DFT results

With transition-state theory on HSE06-D3(BJ)//r2SCAN+rVV10, we obtain for H2O adsorbed on a full inhibitor layer of HCOOH (bound by HCOOH + OH* → CHO2* + H2O; 4.1 per nm²) on amorphous SiO₂ with 4.1 OH/nm² (1.45 nm² cell, gas at 10 Pa) (remark: r2SCAN+rVV10 missed its lab check on layers' densities and losses; one patch of a glass that a learned potential made; the reference surface relaxed to a lower form; the slab has a lower form) a log10 of the equilibrium fractional coverage by the intact molecule, ignoring reactions (250 °C) of -6.1.
With transition-state theory on rev-vdW-DF2//r2SCAN+rVV10, we obtain for bis(tert-butylimido)bis(dimethylamido)molybdenum adsorbed on a full inhibitor layer of acetic acid (bound by AcOH → C2H3O2* + ½ H2; 7.4 per nm²), less one molecule per cell, on bare W(110) (1.48 nm² cell, gas at 10 Pa) (remark: not checked against measurements; with estimated vibrations) a log10 of the equilibrium fractional coverage by the intact molecule, ignoring reactions (250 °C) of -11.8.
Calculations on methoxo(methyl)bis(methylcyclopentadienyl)hafnium adsorbed on a full inhibitor layer of (dimethylamino)trimethylsilane (bound by SiMe3(NMe2) → SiC5H14N* + ½ H2; 1.9 per nm²), less one molecule per cell, on clean Ru(0001) (1.57 nm² cell, gas at 10 Pa) with transition-state theory on rev-vdW-DF2//r2SCAN+rVV10 (remark: not checked against measurements; with estimated vibrations) yield a log10 of the equilibrium fractional coverage by the intact molecule, ignoring reactions (250 °C) of -5.6.